DFT results

SrNiN (P42/mmc, #131)
functional: a learned potential, harmonic, on a structure that the potential relaxed and DFT didn't
lowest Γ-point optical phonon frequency from a machine-learned potential (negative if imaginary): 106 cm-1
ML-potential frequency of the top Gamma-point phonon excluding the LO shift: 760 cm-1
lowest cell-doubling zone-boundary phonon frequency (MLIP, imaginary modes shown as negative): 50 cm-1
largest imaginary phonon frequency from a machine-learning potential (given as negative, 0 if none): 0 cm-1
highest phonon frequency from a machine-learned interatomic potential: 764 cm-1
average vibrational frequency calculated with a machine-learned force field: 283 cm-1

Tc2ZnSi2 (I4/mmm)
functional: r2SCAN
mean atomic volume: 13.3 Å³ per atom